Simulation summary

Within PBE, hexagonal close-packed Ta (remark: doubtful: it includes the strain energy of another functional's geometry) is found to have a ΔE relative to P42/mnm of 285.1 meV per atom.

Within optB88-vdW, RuPd2Co3Si3 in Amm2 is found to have a DOS within ~0.2 eV of E_F of 0.873 states/eV per atom, a spin polarization P close to the Fermi level of -31.13 % and a maximum local spin moment of 0.796 μ_B.

Within PBE, TaCrN2 (tantalum chromium nitride) in P3m1 is found to have a cell volume per atom of 11.8 Å^3/atom.

Mo2 S3 Se5 W2 in P3m1 (-1.6% isotropic strain within the (0001) plane) was studied in PBE+D3(BJ), where its E_strained − E_unstrained equals 7.754 meV per atom and its mean in-plane normal stress in the tension-positive convention equals -4.179 GPa.

LiAgTa2O6 in R3 (-1.5% biaxial strain in the (0001) plane) was studied in PBEsol, where its CBM effective mass equals 0.91 m_e.

Ru5CoSi2Ge in Amm2 was studied in PET-OMat-S (machine-learned potential), where its Voigt–Reuss–Hill shear modulus equals 87.85 GPa and its E_VRH equals 233.9 GPa.

ZnSnO2 (zinc tin oxide) in P21/m was studied in LDA, where its CBM effective mass equals 0.44 m_e.

Within MACE-MPA-0 (machine-learned potential), B1 Mn6 N1 Zn2 in P4/mmm is found to have a cell volume per atom of 11.5 Å^3/atom.

Within MACE-MPA-0 (machine-learned potential), LaYCu2Sb4 (lanthanum yttrium copper antimonide) in P4mm (remark: without LO-TO splitting) is found to have an ω_max(Γ) of 161 cm-1.

Within PBEsol+SOC, HfVNi2 intermetallic in P4/mmm is found to have a D(E_F) of 1.358 states/eV per atom and a mean Fermi velocity ⟨v_F⟩ of 2.461 10⁵ m/s.

Within PBEsol, Zr6CoAlSb (zirconium cobalt aluminum antimonide) in P-62m is found to have a cell volume per atom of 20.1 Å^3/atom.

Lu2AgTl intermetallic in Fm-3m (under an applied pressure of 6 GPa) was studied in PBEsol, where its lowest zone-center optical phonon frequency (negative if imaginary) equals 78.30 cm-1.